DFT results

r²SCAN+rVV10 on r²SCAN geometries predicts that Ag_i in amorphous Ta2O5 (charge -1, Fermi level at mid-gap, mean over cells' lowest sites) (remark: not checked against measurements; a learned potential made the glass; the glass settled further in some cells; charge or spin leaves the guest in some cells) has an incorporation energy with respect to bulk Ag of 3.33 eV and an E_sol (ref. free Ag atom) of 0.16 eV.
RPBE on r²SCAN geometries predicts that W substituting for Ni (W_{Ni}) in cubic trinickel silicide (Pm-3m) (remark: not checked against measurements) has a solution energy of W relative to bulk W and bulk Ni of 1.67 eV.
PBEsol on r²SCAN geometries gives Cr at a substitutional site (Cr_{W}) in cubic tungsten (Pm-3n) (the lowest of the inequivalent sites) (remark: not checked against measurements) a heat of solution of Cr from bulk chromium of 0.27 eV.
r2SCAN gives an extra Sb atom in amorphous TiN (relaxed from the largest voids, mean over sites) (remark: not checked against measurements; a learned potential made the glass; the glass settled further at some sites; an estimate, as the glass settled further at some sites) an incorporation energy with respect to bulk Sb of 2.49 eV.
PBEsol on rescaled r²SCAN geometries gives Cl at an interstitial site (Cl_{i}) in orthorhombic molybdenum mononitride (Pnma) (most stable site, Cl taken from HCl with release of H2) (remark: not checked against measurements; the defect's cell may have distorted, which slightly raises its energy; the small cell strains the interstitial, raising its energy) an E_sol (no ZPE) of 6.79 eV and an energy of solution corrected for zero-point vibrations using r2SCAN frequencies of 6.81 eV.
rev-vdW-DF2 on r²SCAN+rVV10 geometries gives one H2 molecule in glassy SnO2 (at one cell's lowest site, centred 2.32 Å from the nearest atom of the undisturbed glass, closest contact H to O 2.01 Å) (remark: not checked against measurements; a learned potential made the glass; for the intact gas, which may also react with the glass) a solution energy E_sol (gas-phase reference, negative = bound) of 0.31 eV.
rev-vdW-DF2 on r²SCAN+rVV10 geometries predicts that one triplet O2 molecule in amorphous MgAl2O4 (at one cell's lowest site, centred 1.63 Å from the nearest atom of the undisturbed glass, closest contact O to Mg 2.37 Å) (remark: not checked against measurements; a learned potential made the glass; bonds of the glass change; the search can miss sites where the gas takes an electron or reacts) has a solution energy E_sol (gas-phase reference, negative = bound) of 0.72 eV.
RPBE on r²SCAN geometries predicts that Os at an interstitial site (Os_{i}) in hexagonal vanadium mononitride (P-6m2) (remark: not checked against measurements; it pushes an atom of V off its site) has a heat of solution of Os from bulk osmium of 12.34 eV.
PBEsol on r²SCAN geometries gives Ir substituting for C (Ir_{C}) in hexagonal vanadium aluminum carbide (P63/mmc) (remark: not checked against measurements) an Ir impurity formation energy, referenced to bulk Ir and diamond of 5.54 eV.
r²SCAN+rVV10 on r²SCAN geometries gives Co_i in amorphous TiSi2O6 (charge 0, mean over cells' lowest sites) (remark: not checked against measurements; a learned potential made the glass; charge or spin leaves the guest in some cells) an incorporation energy with respect to bulk Co of 1.83 eV and an E_sol (ref. free Co atom) of -3.06 eV.
RPBE on r²SCAN geometries predicts that Na_i in amorphous Hf41Si11N48 (relaxed from the largest voids, mean over sites) (remark: not checked against measurements; a learned potential made the glass) has an incorporation energy with respect to bulk Na of 0.75 eV.
r²SCAN+rVV10 on rescaled r²SCAN geometries gives the C–vacancy complex in tetragonal tantalum metal (P42/mnm) (the lowest of the inequivalent Ta sites, C next to 7 Ta, host Ta displaced off the lattice sites, including the vacancy's formation, C taken from CH4 with release of H2) (remark: not checked against measurements) an E_sol (no ZPE) of 3.29 eV and an energy of solution corrected for zero-point vibrations using r2SCAN frequencies of 2.72 eV.
r2SCAN predicts that Y on Si's site in TiSi2 (Cmcm) (the lowest of the inequivalent sites) (remark: not checked against measurements) has a solution energy of Y relative to bulk Y and bulk Si of 2.22 eV.
RPBE on r²SCAN geometries predicts that Hf on Si's site in Pd2Si (P-62m) (the lowest of the inequivalent sites) (remark: not checked against measurements) has a solution energy of Hf relative to bulk Hf and bulk Si of 0.27 eV.
RPBE on r²SCAN geometries gives Li substituting for Ti (Li_{Ti}) in orthorhombic titanium monosilicide (Pnma) (rich limits set by the pure elements or spontaneous vacancies, ignoring other compounds) (remark: not checked against measurements) a solution energy of Li under Ti-rich conditions, relative to bulk Li of 1.92 eV and a solution energy of Li under Si-rich conditions, relative to bulk Li of 0.44 eV.
r2SCAN predicts that Rh at an interstitial site (Rh_{i}) in hexagonal hafnium diboride (P6/mmm) (remark: not checked against measurements; may not be converged with the cell's size; it pushes an atom of B off its site) has a heat of solution of Rh from bulk rhodium of 8.17 eV.
HSE06 on r²SCAN geometries predicts that an interstitial Ti atom in organosilicate glass (SiCOH) with 25% CH2 bridges (charge +3, Fermi level at mid-gap, mean over cells' lowest sites) (remark: not checked against measurements; the glass is a bond-switching model) has an E_sol (ref. free Ti atom) of 0.86 eV.
RPBE on r²SCAN geometries predicts that Cr substituting for Al (Cr_{Al}) in cubic platinum dialuminide (Fm-3m) (rich limits set by the pure elements or spontaneous vacancies, ignoring other compounds) (remark: not checked against measurements) has a solution energy of Cr under Pt-rich conditions, relative to bulk Cr of 0.32 eV and a solution energy of Cr under Al-rich conditions, relative to bulk Cr of 1.63 eV.
r2SCAN gives vanadium interstitial in amorphous TiN (relaxed from the largest voids, mean over sites) (remark: not checked against measurements; a learned potential made the glass; an estimate, as the glass settled further at some sites) an incorporation energy with respect to bulk V of -0.14 eV.
r2SCAN gives Sn_i in amorphous LaAlO3 (charge 0, mean over cells' lowest sites) (remark: not checked against measurements; a learned potential made the glass) an incorporation energy with respect to bulk Sn of 2.44 eV and an E_sol (ref. free Sn atom) of -0.69 eV.
PBEsol on r²SCAN geometries predicts that Rh at a substitutional site (Rh_{Ag}) in cubic elemental silver (Fm-3m) (remark: not checked against measurements) has a heat of solution of Rh from bulk rhodium of 0.60 eV.
RPBE on rescaled r²SCAN geometries predicts that F at an interstitial site (F_{i}) in hexagonal Ta5N6 (P63/mcm) (most stable site, F next to 6 N and 2 Ta, F taken from HF with release of H2) (remark: not checked against measurements; the real crystal is probably full of vacancies, unlike this ideal one) has an E_sol (no ZPE) of 3.10 eV and an energy of solution corrected for zero-point vibrations using r2SCAN frequencies of 3.06 eV.
RPBE on r²SCAN geometries predicts that an extra Si atom in amorphous Ta40W35Si25 (relaxed from the largest voids, mean over sites) (remark: not checked against measurements; a learned potential made the glass; the glass settled further at some sites) has an incorporation energy with respect to bulk Si of 0.10 eV.
optB86b-vdW on r²SCAN geometries gives Bi on Al's site in Al3Sc (Pm-3m) (rich limits set by the pure elements or spontaneous vacancies, ignoring other compounds) (remark: not checked against measurements) a solution energy of Bi under Al-rich conditions, relative to bulk Bi of 1.65 eV and a solution energy of Bi under Sc-rich conditions, relative to bulk Bi of 1.01 eV.
optB86b-vdW on r²SCAN geometries gives Au on Al's site in ScAl (Pm-3m) (rich limits set by the pure elements or spontaneous vacancies, ignoring other compounds) (remark: not checked against measurements) a solution energy of Au under Sc-rich conditions, relative to bulk Au of -1.38 eV and a solution energy of Au under Al-rich conditions, relative to bulk Au of -0.42 eV.
RPBE on rescaled r²SCAN geometries predicts that F bound to the Si vacancy in tetragonal molybdenum disilicide (I4/mmm) (F next to 1 Mo and 4 Si, including the vacancy's formation, F taken from F2 gas, removed Si referred to the pure element) (remark: not checked against measurements; vacancy energies converge slowly with the cell's size in this crystal) has an E_sol (no ZPE) of 0.85 eV and an energy of solution corrected for zero-point vibrations using r2SCAN frequencies of 0.87 eV.
RPBE on r²SCAN geometries gives Zn substituting for C (Zn_{C}) in cubic niobium monocarbide (Fm-3m) (remark: not checked against measurements; the ideal crystal is unstable in this method) a Zn impurity formation energy, referenced to bulk Zn and diamond of 3.25 eV.
r²SCAN+rVV10 on r²SCAN geometries predicts that Li_i in amorphous HfAl2O5 (charge +1, Fermi level at mid-gap, mean over cells' lowest sites) (remark: not checked against measurements; a learned potential made the glass; the glass settled further in some cells) has an incorporation energy with respect to bulk Li of -2.49 eV and an E_sol (ref. free Li atom) of -4.11 eV.
optB86b-vdW on r²SCAN geometries predicts that Ga substituting for Ta (Ga_{Ta}) in cubic tantalum monocarbide (Fm-3m) (remark: not checked against measurements) has a solution energy of Ga relative to bulk Ga and bulk Ta of 3.88 eV.
HSE06 on r²SCAN geometries gives Co_i in amorphous HfAl2O5 (charge +2, Fermi level at mid-gap, mean over cells' lowest sites) (remark: not checked against measurements; a learned potential made the glass) an E_sol (ref. free Co atom) of -4.01 eV.
PBEsol on r²SCAN geometries gives In_i in amorphous Y2O3 (charge +3, Fermi level at mid-gap, mean over cells' lowest sites) (remark: not checked against measurements; a learned potential made the glass) an incorporation energy with respect to bulk In of 0.31 eV and an E_sol (ref. free In atom) of -2.41 eV.
optB86b-vdW on r²SCAN geometries predicts that Re substituting for Si (Re_{Si}) in tetragonal tungsten disilicide (I4/mmm) (rich limits set by the pure elements or spontaneous vacancies, ignoring other compounds) (remark: not checked against measurements; may not be converged with the cell's size) has a solution energy of Re under W-rich conditions, relative to bulk Re of 3.45 eV and a solution energy of Re under Si-rich conditions, relative to bulk Re of 3.91 eV.